Simulation summary

[r2SCAN meta-GGA] Cu3OPSe3 in Cm, (1 1 0) surface plane, top layer half a plane of Se, then CuSe, from the bulk band edges: electron affinity = 4.67 eV
[HSE06 hybrid DFT] MnSiO3 (manganese metasilicate) in C2/c, (1 1 0) surface plane, top layer O, then Mn, from the bulk band edges: electron affinity = 2.90 eV
[r2SCAN meta-GGA] Cu2FeGeSe4 in I-42m, (0 0 1) surface plane, top layer half a plane of Cu, then 2 Se, from the bulk band edges: electron affinity = 4.39 eV
[HSE06 hybrid DFT] CrN in Immm, (011) surface, ending in half a plane of Cr over N, from the bulk band edges: electron affinity = 2.64 eV
[HSE06 hybrid DFT] In4Sn3O12 in P1, (310) surface, ending in InO3 over In3Sn2O6, from the bulk band edges: electron affinity = 4.95 eV
[r2SCAN+rVV10] ordered Hg0.5Zn0.5Se in Pna2_1, (1 1 0) surface plane, top layer Se, then Zn, from the bulk band edges: electron affinity = 5.15 eV
[r2SCAN meta-GGA] MnAl2Se2S2 in C2, (12-1) surface, ending in MnAl2Se2S2 over MnAl2Se2S2, from the bulk band edges: electron affinity = 3.91 eV
[r2SCAN meta-GGA] CaO8Zn7 in P3m1, (11-20) surface plane, top layer half a plane of Zn4O2, then O, from the bulk band edges: electron affinity = 4.04 eV
[r2SCAN meta-GGA] BaSi2O2N2 in Pbcn, (100) surface, ending in half a plane of Ba over O, from the bulk band edges: electron affinity = -0.95 eV
[r2SCAN meta-GGA] Mg3ZnO4 in P-43m, (211) surface, ending in half a plane of Mg2O2 over MgZnO2, from the bulk band edges: electron affinity = 2.79 eV
[r2SCAN+rVV10] Ga4SbAs3 in P-43m, (210) surface, ending in half a plane of Ga over SbAs, from the bulk band edges: electron affinity = 4.27 eV
[r2SCAN meta-GGA] sphene (calcium titanium silicate) in C2/c, (1 0 0) surface plane, top layer O, then O and CaTiSiO, from the bulk band edges: electron affinity = 3.90 eV
[HSE06 hybrid DFT] Ga4HgP4Se in R3m, (0001) surface plane, top layer half a plane of Hg, then Se, from the bulk band edges: electron affinity = 3.59 eV
[r2SCAN meta-GGA] AsBePSi in Cc, (0 0 1) surface plane, top layer half a plane of BeSi, then AsP, from the bulk band edges: electron affinity = 3.66 eV
[r2SCAN+U] 9R-barium manganite, (10-11) surface plane, top layer BaO, then Ba, from the bulk band edges: electron affinity = 1.59 eV
[HSE06 hybrid DFT] Na3POS3 (sodium trithiophosphate) in Cmc2_1, (1 1 0) surface plane, top layer NaS, then NaS and PO, from the bulk band edges: electron affinity = 2.04 eV